DFT results

PBE run on trigonal CdZn3S2Se2 (P3m1) finished: hole effective mass m_h* harmonically averaged over directions = 0.337 m_0, G_H = 24.40 GPa, Hill-averaged Young's modulus = 64.07 GPa, single-crystal elastic constant C11 = 88.97 GPa, single-crystal elastic constant C12 = 41.39 GPa
PBEsol run on triclinic Al3Ga3PN5 (P1) (remark: doubtful) finished: hole effective mass m_h* harmonically averaged over directions = 0.754 m_0
r²SCAN+D3(BJ) run on monoclinic Th2SeS5 (Pm), two-dimensional crystal, 2 monolayers finished: hole effective mass m_h* harmonically averaged over directions = 0.803 m_0
r²SCAN run on AlNbO4 (Cmmm) finished: hole effective mass m_h* harmonically averaged over directions = 1.633 m_0
LDA run on Janus SnSSe (P3m1), sheet, 1 layer finished: hole effective mass m_h* harmonically averaged over directions = 0.355 m_0
PBEsol run on triclinic K4Se3S3 (P1) (remark: doubtful) finished: hole effective mass m_h* harmonically averaged over directions = 1.838 m_0
r²SCAN+D3(BJ) run on rhombohedral BiSbSTe2 (R3m), two-dimensional crystal, 2 monolayers finished: hole effective mass m_h* harmonically averaged over directions = 0.349 m_0
WC run on rhombohedral NaLiTaNbO6 (R3) finished: hole effective mass m_h* harmonically averaged over directions = 2.466 m_0
PBE+D3 run on orthorhombic PbO finished: hole effective mass m_h* harmonically averaged over directions = 2.411 m_0
r²SCAN run on monoclinic ZrPtS2Se2 (Pm) finished: hole effective mass m_h* harmonically averaged over directions = 0.700 m_0
PBEsol run on orthorhombic Hf2SiGeO8 (Immm) finished: hole effective mass m_h* harmonically averaged over directions = 1.613 m_0, mixing enthalpy with respect to Cmmm HfSiO4 and Cmmm HfGeO4 = 0.127 meV atom⁻¹
mBJ run on cubic MgZnSc4S8 (F-43m) finished: hole effective mass m_h* harmonically averaged over directions = 0.671 m_0